At the PBE level, CoAgInSb in Pmn21 (remark: doubtful) shows a b lattice parameter of 7.319 angstrom.

According to r²SCAN, ZnSiO3 in Pnma (remark: doubtful: it includes the strain energy of another functional's geometry) has a relative energy E_rel (reference: Cm structure) of -80.55 meV per atom.

At the PBE+D3(BJ) level, NbWS3Te in Pmm2 (+2.4% uniaxial strain along [001]) shows an a-axis lattice constant of 3.290 angstrom, a b lattice parameter of 12.47 angstrom, a c of 5.805 angstrom, a density of 6.979 g/cc, an average nearest-neighbor distance of 2.475 angstrom and a min. Te–1NN distance of 2.720 angstrom.

According to PBEsol, Pt3Co2Ni in Cmmm has a formation enthalpy of -0.09 eV per atom.

At the LDA level, CuS in P42/mmc (at 10 GPa) shows a softest optical mode frequency at q = 0 (negative if unstable) of 121.2 cm-1.

According to optB86b-vdW, ordered TiPtS0.5Se3.5 in P3m1 (remark: doubtful: it includes the strain energy of another functional's geometry) has a formation enthalpy of -0.77 eV per atom.

At the LDA (VWN) level, gamma-InSe (-1% uniaxial strain along [0001]) (remark: doubtful: the gap is so narrow that the bands may be crossed or inverted) shows a theoretical Eg^dir of 0.089 eV. In experiments on unstrained InSe (rhombohedral, R3m), the smallest direct gap is 1.35 eV.

According to PBE+D3(BJ), Na3SI in R3 (on the lattice of Ag3SI) has a theoretical Eg^dir of 3.177 eV.

According to HSE06@PBE, InAsO4 in P3121 has a theoretical Eg^dir of 4.368 eV.

At the vdW-DF-cx level, Ti4AlN3 MAX phase (remark: doubtful: it includes the strain energy of another functional's geometry) shows a formation enthalpy of -1.66 eV per atom.

At the PET-OMat-S (machine-learned potential) level, InGa4AlN6 in Cm shows a Debye temperature from elastic constants of 591.7 K.

According to PBE, ordered Hf0.5Zr0.5O2 in P-4m2 (+2% uniaxial strain along [001]) has a volume per atom of 11.6 Å3/atom.

At the r²SCAN level, KLaSn2O6 in P4/mmm (started as Cm) shows a relative energy E_rel (reference: P4/mmm structure) of 0.00 meV per atom.

At the PET-OMat-S (machine-learned potential) level, B2 ZrCu (remark: without LO-TO splitting) shows a highest Γ-point phonon frequency of 156 cm-1.

According to PBEsol, Ta2F in Fmmm has a volume per atom of 15.7 Å3/atom.

At the BLYP level, ordered W0.25Mo0.75 in P2/m (+1.5% biaxial strain in the (001) plane) shows a DOS within ~0.2 eV of EF of 0.623 states/eV per atom.